Calculated properties

1. K3LiPd2O6 (space group C2/m): DFT-r2SCAN mean Bader basin volume (K) 15.8 Å³, mean Bader basin volume (Li) 3.1 Å³, mean Bader basin volume (Pd) 11.7 Å³, mean Bader basin volume (O) 12.6 Å³
2. Rb₃Ba₂PuO₆ (space group C2/m, no. 12): r²SCAN+U magnetic moment 0.25 μB per atom
3. SrMgSnSe4 (space group Fdd2): r²SCAN+rVV10 formation energy -1.29 eV per atom
4. La₅Y₃Te₈ (space group R3̄m, no. 166): r²SCAN+rVV10 elastic constant (C11) 95.8 GPa, elastic constant (C12) 35.7 GPa, elastic constant (C13) 57.8 GPa, elastic constant (C33) 75.1 GPa, elastic constant (C44) 51.8 GPa, elastic constant (C14) -29.8 GPa
5. ScInAl (space group P-6m2): DFT-r2SCAN quadrupole coupling size (In) 172 MHz, highest NQR line (In) 28.7 MHz, field gradient Vzz (Al) 0.92 ×10²¹ V/m², field gradient's asymmetry (Al) 0.00, quadrupole coupling size (Al) 3.25 MHz, highest NQR line (Al) 0.975 MHz
6. Zr₂RhCu (space group P2₁/m, no. 11): DFT-r2SCAN elastic constant (C11) 195 GPa, elastic constant (C12) 123 GPa, elastic constant (C13) 110 GPa, elastic constant (C22) 216 GPa, elastic constant (C23) 131 GPa, elastic constant (C33) 169 GPa
7. Cs₃Zn(NO₃)I₄ (space group Pnma, no. 62): DFT-HSE06 calculated least direct gap 4.47 eV, calculated band gap with spin-orbit coupling 4.18 eV, calculated least direct gap with spin-orbit coupling 4.18 eV
8. Hf₂Ti₃Bi₂ (space group C2/m, no. 12): DFT-r2SCAN bulk modulus 96 GPa
9. CaW₃O₉ (space group P2₁/m, no. 11): r²SCAN+U states at the Fermi level per eV per atom of its element (Ca 3d) 0.007, states at the Fermi level per eV per atom of its element (W 5d) 0.33, states at the Fermi level per eV per atom of its element (O 2p) 0.044
10. Sc₆Ni₂Al (space group Immm, no. 71): DFT-r2SCAN resistivity times mean free path along worst axis 48.6 ×10⁻¹⁶ Ω m²
11. Ca₂Ir₄Ge₃Si (space group P4̄m2, no. 115): DFT-r2SCAN mean Bader basin volume (Ca) 12.9 Å³, mean Bader basin volume (Ir) 23.5 Å³, mean Bader basin volume (Ge) 15.0 Å³, mean Bader basin volume (Si) 12.0 Å³
12. TlIO₄ (thallium periodate) (space group I4₁/a, no. 88): DFT-r2SCAN field gradient Vzz (Tl) -0.82 ×10²¹ V/m², field gradient's asymmetry (Tl) 0.00, field gradient Vzz (I) 0.24 ×10²¹ V/m², field gradient's asymmetry (I) 0.00, quadrupole coupling size (I) 3.97 MHz, highest NQR line (I) 1.19 MHz
13. BaSrLa₄O₈ (space group Pmc2₁, no. 26): DFT-r2SCAN mean Bader charge (Ba) 1.52 e, mean Bader charge (Sr) 1.58 e, mean Bader charge (La) 2.06 e, mean Bader charge (O) -1.42 e
14. Pt2AgAu (space group C2/m): DFT-r2SCAN absorption of a small sphere in water (400 to 700 nm) 20 μm²/μm³, absorption of a small sphere in water (700 to 1350 nm) 3.6 μm²/μm³
15. CrPt₉Al₂ (space group P4/mmm, no. 123): DFT-r2SCAN states at Fermi level with spin-orbit coupling 0.86 per eV per atom, cohesive energy with spin-orbit coupling 5.31 eV/atom
16. Zr₆CN (space group P3̄1c, no. 163): DFT-r2SCAN resistivity times mean free path along worst axis 21.7 ×10⁻¹⁶ Ω m²
17. CeMnH₅ (space group Cmcm, no. 63): DFT-r2SCAN electrons per atom (filled shells, Ce 5d) 2.1, band centre from the Fermi level (filled shells, Ce 5d) -4.16 eV, electrons per atom (filled shells, Ce 4f) 1.1, band centre from the Fermi level (filled shells, Ce 4f) -0.68 eV, electrons per atom (filled shells, Mn 3d) 5.9, band centre from the Fermi level (filled shells, Mn 3d) -1.80 eV
18. LaCoGe (space group P4/nmm, no. 129): DFT-r2SCAN formation energy -0.60 eV per atom
19. CaLa₃Zn₄ (space group P4/mmm, no. 123): DFT-r2SCAN colour CIELAB (L*) 83, colour CIELAB (a*) -4, colour CIELAB (b*) -2, colour CIELAB (C*) 4
20. CrAlB4 (space group Immm): DFT-r2SCAN interband ε2 (0.5 eV) 34, interband ε2 (0.75 eV) 28, interband ε2 (1 eV) 26, interband ε2 (1.25 eV) 21, interband ε2 (1.5 eV) 16, interband ε2 (2 eV) 12
21. Zr₂CoRu (space group P4/mmm, no. 123), 99Ru Mössbauer spectrum: DFT-r2SCAN isomer shift against Ru metal (Ru) 0.01 mm/s, quadrupole coupling (Ru) 0.06 mm/s, field gradient Vzz (Ru) 0.82 ×10²¹ V/m², field gradient's asymmetry (Ru) 0.00
22. Mg₄PdPt₂ (space group R3̄m, no. 166): DFT-r2SCAN mean Bader charge (Mg) 1.57 e, mean Bader charge (Pd) -1.12 e, mean Bader charge (Pt) -2.58 e
23. YPTeS₃ (space group P1̄, no. 2): r²SCAN+rVV10 electron mass within layers 0.69 m_e, electron density of states mass 1.4 m_e, effective density of conduction states at 300 K 4e+19 per cm³, distance to the next conduction band 0.53 eV, hole mass 2.5 m_e, hole mass within layers 2.6 m_e
24. RbNaGeF6 (space group P312): r²SCAN+SOC valence spin splitting 3 meV, conduction spin splitting 0.00 meV
25. DyCuSn (space group P6₃/mmc, no. 194), 119Sn Mössbauer spectrum: DFT-r2SCAN isomer shift against CaSnO3 or SnO2 (Sn) 1.64 mm/s, quadrupole splitting (Sn) -0.27 mm/s, field gradient Vzz (Sn) 3.23 ×10²¹ V/m², field gradient's asymmetry (Sn) 0.00
26. C10H16O5 (space group P-1): r²SCAN+rVV10 shifted to the HSE06 gap refractive index at long wavelengths 1.59, electronic permittivity 2.52, refractive index at 589 nm 1.60, birefringence at long wavelengths 0.069, birefringence at 589 nm 0.072, Abbe number 66
27. BaBi₂US₆ (space group R3̄, no. 148): r²SCAN+rVV10 shifted to the HSE06 gap refractive index at 589 nm (across c) 2.52, refractive index at 589 nm (along c) 2.58
28. LuCd₂ (space group P6/mmm, no. 191): DFT-r2SCAN permittivity at 633 nm (ε1) -8.4, permittivity at 633 nm (ε2) 12
29. Y₂Pt₄Zn₃Ga (space group P4̄m2, no. 115): DFT-r2SCAN mean Bader basin volume (Y) 15.5 Å³, mean Bader basin volume (Pt) 24.0 Å³, mean Bader basin volume (Zn) 13.1 Å³, mean Bader basin volume (Ga) 14.4 Å³
30. C₃₀H₃₈S₁₂ (space group P1̄, no. 2): r²SCAN+rVV10 mean Bader charge (C) -0.10 e, mean Bader charge (H) 0.01 e, mean Bader charge (S) 0.20 e
31. SrHf₄(AsO₄)₆ (space group R3̄, no. 148): DFT-r2SCAN elastic constant (C11) 84.3 GPa, elastic constant (C12) 9.6 GPa, elastic constant (C13) 44.4 GPa, elastic constant (C33) 127 GPa, elastic constant (C44) 53.5 GPa, elastic constant (C14) -10.5 GPa
32. Sr₄Fe₃InO₁₂ (space group Im3̄m, no. 229): r²SCAN+U elastic constant (C11) 280 GPa, elastic constant (C12) 92.4 GPa, elastic constant (C44) 91.6 GPa